First-principles data

| Compound | Space group | Theory | Formation energy from the elements [eV atom⁻¹] |
|---|---|---|---|
| Co3Pd2RuSi3 | Amm2, No. 38 | r2SCAN | -0.43 |